First-principles data

Calculations on tetragonal CaB₁₂Si (space group P4/mmm, No. 123) with SevenNet-l3i5 (machine-learned potential) (remark: without LO-TO splitting) yield a top optical phonon of 1270 cm-1.